We ran HSE06@PBE on monoclinic ordered Sn0.5Si0.5O2 in P2, monoclinic ((100) in-plane biaxial strain of +2.4%, no out-of-plane cell relaxation) and found that its calculated VBM–CBM gap is 3.9 eV. We ran GGA-PBEsol on trigonal ordered AlSe0.25S0.75 in P3m1, trigonal and found that its calculated VBM–CBM gap is 1.2 eV. We ran r²SCAN on Ba2ZrPbO6 in P4/mmm (-1% uniaxial strain along [001]) and found that its calculated VBM–CBM gap is 1.0 eV. We ran r²SCAN on tetragonal SrPbZrHfO6 in I-4, tetragonal (lattice fixed to that of SrPbZrTiO6) and found that its calculated VBM–CBM gap is 3.9 eV.